Computed values

AlN(0001), with three F for every four top Al atoms, surface Al atom (bonded to 3 N, and to Cl of the adsorbate; 1.9 Å below the adsorbate-free surface's top heavy atom) beside reacted SiH2Cl2 (split into ClH2Si (on Al and F) and Cl (on Al)), coverage 1.00 per nm²; PBEsol ΔSCF on r2SCAN+rVV10 geometries (remark: its lab check passed, but had no case like this; the slab has an unscreened polarization field; the slab's own field lowers the top's lines by roughly 0.55 eV against the substrate's; other products may be lower); ΔBE(Al 2p3/2) vs. the substrate peak: 0.46 eV
hydroxylated α-Al2O3(1-102), with 4.1 terminal OH and 4.1 bridging OH per nm², surface Al atom (bonded to 5 O, and to C of the adsorbate; 1.6 Å below the adsorbate-free surface's top heavy atom) beside reacted AlMe3 (split into C2H6Al (on Al and O) and CH3 (on Al)), coverage 0.82 per nm²; HSE06 ΔSCF on r2SCAN+rVV10 geometries (remark: its lab check passed, but had no case like this; other products may be lower); ΔBE(Al 2p3/2) vs. the substrate peak: 0.35 eV